Computed values

(112̄0)-oriented trigonal Fe₅Co surface [P3̄m1, trigonal], 4.0 Å film by HSE06 => WF 4.94 eV
(010)-oriented monoclinic PtPdTe₂Se₂ surface [Pc, monoclinic], 19.6 Å film by rVV10 => WF 4.71 eV
(100)-oriented monoclinic Sc₅SeS₅ surface [C2/m, monoclinic], 16.4 Å film by PBEsol => WF 3.56 eV
(010)-oriented monoclinic InGaAl₂N₄ surface [C2/m, monoclinic], 6.0 Å film by r2SCAN+D4 => WF 4.75 eV